Simulation summary

Formula; Case; Method; Remark; Result
N_O + F near the interface of amorphous Al₂O₃ on amorphous InGaZnO₄; 6.5 Å into the amorphous InGaZnO4 from interface 1; HSE06 hybrid DFT; "one site in one model; a metastable level; the glass itself may hold the carrier; includes a wider rearrangement of the stack; its depth differs with its charge; this method missed its lab check"; transition level above valence band of amorphous InGaZnO4 (+1/0) 2.57 eV
interstitial O near the interface of amorphous HfO2 on amorphous InGaZnO4; 3.2 Å into the amorphous HfO2 from interface 2, bonded to 1 Hf + 1 O at charge +2, bonded to 1 Ga + 2 In + 1 Zn at charge -2; TASK; "one site in one model; one charge is only metastable; the glass itself may hold the carrier; the defect moves or rebonds away from this site; not converged with the cell's size; its depth differs with its charge; the same calculation in HSE06 missed its lab check"; "transition level above valence band of amorphous InGaZnO4 (+2/0) -0.03 eV; transition level above valence band of amorphous InGaZnO4 (-1/-2) -0.07 eV"
N on O's site with added H near the interface of amorphous SiO2 on amorphous InGaZnO4 (model 2); 1.5 Å into the amorphous InGaZnO4 from interface 1; TASK; "one site in one model; a metastable level in HSE06; the passivant doesn't stay bonded at the defect; a nearby site is lower; a lower state of another sort isn't counted; includes a wider rearrangement of the stack; an unsure charge correction; its depth differs with its charge; the same calculation in HSE06 missed its lab check"; transition level above valence band of amorphous InGaZnO4 (+5/+4) 1.08 eV